First-principles data

In3N2Sb in I-4m2 | DFT (PBEsol) | density 6.602 g/cm³ | mean distance to the nearest neighbour 2.301 Å | lattice constant a 3.740 Å | lattice constant c 17.78 Å | mean distance from the N site to its 4 nearest neighbours 2.200 Å
Pb₃SnSe₂Te₂ in C2/m | r2SCAN meta-GGA | density 7.611 g/cm³ | mean distance to the nearest neighbour 3.109 Å | lattice constant a 14.84 Å | lattice constant b 4.466 Å | lattice constant c 7.706 Å | β of the conventional cell 99.86 °
rutile-type CaBr₂ in P4₂/mnm | r2SCAN meta-GGA | density 3.274 g/cm³ | mean distance to the nearest neighbour 2.900 Å | lattice constant a 6.814 Å | lattice constant c 4.367 Å | mean distance from the Br site to its 3 nearest neighbours 2.903 Å; vs measured: CaBr2 (orthorhombic, Pnnm): density 3.353 g/cm³ (298 K)
SnGe₂O₃ in P4/mmm | r2SCAN meta-GGA | density 6.267 g/cm³ | mean distance to the nearest neighbour 2.148 Å | lattice constant a 3.020 Å | lattice constant c 18.13 Å | mean distance from the O site to its 6 nearest neighbours 2.408 Å
magnesium zinc oxide (MgZn₂O₃) in P6₃mc | DFT (PBEsol) | density 4.756 g/cm³ | mean distance to the nearest neighbour 1.971 Å | lattice constant a 3.252 Å | lattice constant c 15.48 Å | mean distance from the Mg site to its 4 nearest neighbours 1.969 Å
PbSi₄C₅ in I4̄ | DFT (PBEsol) | density 5.465 g/cm³ | mean distance to the nearest neighbour 1.922 Å | lattice constant a 7.132 Å | lattice constant c 4.536 Å | mean distance from the Pb site to its 4 nearest neighbours 2.223 Å
intermetallic Cu₂CoGa in Fm3̄m | DFT (PBEsol) | density 9.139 g/cm³ | mean distance to the nearest neighbour 2.471 Å | lattice constant a 5.707 Å | mean distance from the Cu site to its 8 nearest neighbours 2.471 Å
Re₂S₃Se in P3̄m1 | PBE+D3(BJ) | density 8.746 g/cm³ | mean distance to the nearest neighbour 2.417 Å | lattice constant a 3.126 Å | lattice constant c 24.57 Å | mean distance from the Re site to its 6 nearest neighbours 2.438 Å
WReS4 in P-6m2 | rev-vdW-DF2 | density 7.731 g/cm³ | mean distance to the nearest neighbour 2.410 Å | lattice constant a 3.182 Å | lattice constant c 12.20 Å | mean distance from the S site to its 3 nearest neighbours 2.410 Å
cubic NbBaO₃, biaxial ε_∥ = -3%, (001) plane | DFT (PBEsol) | density 7.100 g/cm³ | mean distance to the nearest neighbour 2.162 Å | shortest distance from Nb to its first shell of neighbours 1.978 Å | longest distance from Nb to its first shell of neighbours 2.078 Å | strain normal to the (001) plane 1.897 %
hexagonal GeSb₂Te₄ in R3̄m | rev-vdW-DF2 | density 6.538 g/cm³ | mean distance to the nearest neighbour 3.014 Å | lattice constant a 4.300 Å | lattice constant c 39.32 Å | shortest distance from Ge to another atom 2.974 Å; vs measured: density 6.467 g/cm³ (stable, layered, calculated from lattice parameters), a = 4.24, c = 41.125 Å (stable, layered)
CoCu2Sn in P4/mmm | DFT (PBE) | density 9.186 g/cm³ | mean distance to the nearest neighbour 2.635 Å | lattice constant a 3.727 Å | lattice constant c 3.966 Å | mean distance from the Sn site to its 14 nearest neighbours 2.840 Å
intermetallic Li₆Sn₅Al in P3m1 | DFT (PBE) | density 4.475 g/cm³ | mean distance to the nearest neighbour 2.901 Å | lattice constant a 4.727 Å | lattice constant c 12.70 Å | mean distance from the Sn site to its first shell of neighbours 3.144 Å
alpha′-InAg₃, biaxial ε_∥ = +1.5%, (110) plane | DFT (PBEsol) | density 10.10 g/cm³ | mean distance to the nearest neighbour 2.890 Å | shortest distance from Ag to its first shell of neighbours 2.890 Å | longest distance from Ag to its first shell of neighbours 2.970 Å | strain normal to the (110) plane -1.245 %
HfTe in P-6m2 | r2SCAN meta-GGA | density 10.88 g/cm³ | mean distance to the nearest neighbour 2.893 Å | lattice constant a 3.746 Å | lattice constant c 3.842 Å | mean distance from the Te site to its 6 nearest neighbours 2.893 Å
Li4PH in I41/a | DFT (PBE) | density 1.163 g/cm³ | mean distance to the nearest neighbour 1.985 Å | lattice constant a 5.306 Å | lattice constant c 12.12 Å | mean distance from the P site to its 8 nearest neighbours 2.478 Å
chromium sulfide (CrS₂) in Fd3̄m, biaxial ε_∥ = +1.5%, (001) plane | DFT (PBEsol) | density 3.780 g/cm³ | mean distance to the nearest neighbour 2.315 Å | shortest distance from S to its first shell of neighbours 2.315 Å | longest distance from S to its first shell of neighbours 2.328 Å | strain normal to the (001) plane -1.487 %
rubidium tantalum niobium oxide (Rb₃TaNb₂O₉) in Cm | DFT (PBEsol) | density 6.389 g/cm³ | mean distance to the nearest neighbour 2.087 Å | lattice constant a 5.736 Å | lattice constant b 5.726 Å | lattice constant c 12.14 Å | β of the conventional cell 90.12 °
Hf2ZrCN2 in C2, C2 order | DFT (PBEsol) | density 11.45 g/cm³ | mean distance to the nearest neighbour 2.256 Å | lattice constant a 5.577 Å | lattice constant b 9.663 Å | lattice constant c 5.576 Å | β of the conventional cell 109.5 °
CdHgSTe in R3m | DFT (PBEsol) | density 6.637 g/cm³ | mean distance to the nearest neighbour 2.613 Å | lattice constant a 4.368 Å | lattice constant c 21.47 Å | mean distance from the Cd site to its 4 nearest neighbours 2.661 Å
NbTaSrLi₂O₇ in P4/nmm | DFT (PBEsol) | density 5.745 g/cm³ | mean distance to the nearest neighbour 2.029 Å | lattice constant a 3.947 Å | lattice constant c 18.08 Å
intermetallic Zr₂MoWFe₈ in P3m1 | DFT (PBEsol) (remark: doubtful) | density 10.02 g/cm³ | mean distance to the nearest neighbour 2.468 Å | lattice constant a 4.719 Å | lattice constant c 7.813 Å | mean distance from the Zr site to its 16 nearest neighbours 2.808 Å
Hf2ZrV2Se10 in R3m | DFT (PBEsol) | density 7.034 g/cm³ | mean distance to the nearest neighbour 2.691 Å | lattice constant a 4.336 Å | lattice constant c 58.28 Å | mean distance from the Se site to its first shell of neighbours 2.971 Å
Si₃C in P3̄m1 | DFT-LDA | density 2.502 g/cm³ | mean distance to the nearest neighbour 2.066 Å | lattice constant a 3.551 Å | lattice constant c 11.70 Å | mean distance from the Si site to its first shell of neighbours 2.231 Å